DFT results

## Mo(110) with no preadsorbed species, band of the rock of CH3 bonded to N (mixed with the wag of CH2 bonded to two Mo and N; 2 modes per cell) at the reacting site after the step NMe2* → MeN=CH2* + H* (earlier: NMe2 is adsorbed alone), 1.1 nm² cell
DFT (PBEsol) results
remark: not checked against measurements; the product may have lower forms
infrared intensity per cell for polarization perpendicular to the surface: 0.3 km/mol

## α-cristobalite SiO2(101) with 4.9 single silanols per nm², band of the O-H stretch of hydrogen-bonded OH bonded to Si (one mode per cell) at the reacting site after the step O-HfCl2(OH)* + H2O → O-HfCl(OH)2* + HCl (earlier: HfCl4 binds at O-H and loses Cl as HCl, then H2O replaces the grafted group's Cl with OH, releasing HCl), 1.6 nm² cell
DFT (PBEsol) results
remark: not checked against measurements; the product may have lower forms
infrared intensity per cell for polarization perpendicular to the surface: 340 km/mol

## β-Si₃N₄(0001) (NH₂: 6.0 nm⁻², NH: 6.0 nm⁻²), band of the rock of CH3 bonded to C (mixed with the skeletal bend at Mo bonded to four N; the 4th highest in wavenumber of 4 such; one mode per cell) at the reacting site after the step N-H* + Mo(NtBu)2(NMe2)2 → N-Mo(NtBu)2(NMe2)* + HNMe2, 1.5 nm² cell
rev-vdW-DF2 results
remark: not checked against measurements; the product may have lower forms; less sure, as it couples to atoms that were held
infrared intensity per cell for polarization perpendicular to the surface: 0.0 km/mol

## Ge(100)-2×1 saturated with one SH and one H per dimer (SH groups aligned on one side of the row), band of the S-H stretch of weakly hydrogen-bonded SH bonded to Ge (the higher in wavenumber of 2 such; one mode per cell) at the reacting site after the step S-H* + Hf(NMe2)4 → S-Hf(NMe2)3* + HNMe2, 1.3 nm² cell
DFT (PBEsol) results
remark: not checked against measurements; the product may have lower forms; rough, from few k-points
absolute IR intensity A per cell (E ∥ surface, both directions summed): 300 km/mol

## ZnS(110) (B3 structure) with a partially dissociated H₂S layer (1:1 with surface Zn, one-third present as SH + H), band of the S-H stretch of weakly hydrogen-bonded SH2 bonded to Zn (the 2nd highest in wavenumber of 4 such; one mode per cell), 1.2 nm² cell
rev-vdW-DF2 results
remark: not checked against measurements
infrared intensity per cell for polarization perpendicular to the surface: 0.8 km/mol

## clean Si(001)-(2×1) surface, band of the bend of SnH bonded to three Si (2 modes per cell) at the reacting site after the step AsH3(g) → AsH2* + H* (at the two atoms of one dimer (bare Si and bare Sn)), 2.4 nm² cell
r2SCAN+rVV10 results
remark: not checked against measurements; the product may have lower forms
infrared intensity per cell for polarization perpendicular to the surface: 0.3 km/mol

## a-HfO₂ surface at a coverage of 6.7 OH/nm², band of the O-H stretch of weakly hydrogen-bonded OH bonded to two Hf (one mode per cell) at the reacting site after the step O-H* + O-HfCl3* → (O)2HfCl2* + HCl (earlier: HfCl4 binds at O-H and loses Cl as HCl), 1.2 nm² cell
rev-vdW-DF2 results
remark: not checked against measurements; one small patch, and a learned potential made the glass; the product may have lower forms
infrared intensity per cell for polarization perpendicular to the surface: 48 km/mol

## Ru(0001) with no preadsorbed species, band of the in-plane vibration of H bonded to three Ru (2 modes per cell) at the reacting site after the step Et* → CH2=CH2* + H* (earlier: Et is adsorbed alone), 1.0 nm² cell
DFT (PBEsol) results
remark: not checked against measurements; the product may have lower forms
infrared intensity per cell for polarization perpendicular to the surface: 0.1 km/mol

## a-InGaZnO₄ surface at a coverage of 6.9 OH/nm², band of the bend of OH bonded to Ga (one mode per cell) at the reacting site before the step O-SnMe3* + H2O → O-SnMe2(OH)* + CH4 (earlier: SnMe4 binds at O-H and loses Me as CH4), 1.2 nm² cell
r2SCAN+rVV10 results
remark: not checked against measurements; one small patch, and a learned potential made the glass
infrared intensity per cell for polarization perpendicular to the surface: 18 km/mol

## GaAs(110) with 1 ML OH atop surface Ga and 1 ML H atop surface As (one per site), band of the O-H stretch of OH bonded to Ga (the higher in wavenumber of 2 such; one mode per cell) at the reacting site after the step O-H* + SiMe3(NMe2) → O-SiMe3* + HNMe2, 1.4 nm² cell
DFT (PBEsol) results
remark: not checked against measurements; the product may have lower forms; rough, from few k-points
absolute IR intensity A per cell (E ∥ surface, both directions summed): 34 km/mol

## Rh(111) with no preadsorbed species, band of the antisymmetric deformation of CH3 bonded to C (mixed with the scissor of CH2 bonded to C and Rh; the lower in wavenumber of 2 such; one mode per cell) at the reacting site after the step ZnEt2 → ZnEt* + Et*, 1.0 nm² cell
rev-vdW-DF2 results
remark: not checked against measurements; the product may have lower forms
infrared intensity per cell for polarization perpendicular to the surface: 0.1 km/mol

## Ir(111) with no preadsorbed species, band of the Ir-F stretch of F bonded to Ir (one mode per cell) at the reacting site after the step MoF6 → MoF5* + F*, 1.0 nm² cell
DFT (PBEsol) results
remark: not checked against measurements; the product may have lower forms
infrared intensity per cell for polarization perpendicular to the surface: 7.4 km/mol